DFT results

WC run on (100) LiRbCl2 surface [P4/nmm], slab thickness = 9.4 Å finished: CBM depth below vacuum = 1.6 eV
HSE12+SOC run on (001) Ca2SrTe3 surface [Immm], slab thickness = 20.4 Å finished: CBM depth below vacuum = 2.7 eV